BRh$_2$RuSc (P4/mmm)
functional: r2SCAN+rVV10
density of states N(E) averaged over approximately E$_F$ ± 0.4 eV: 0.538 states/eV per atom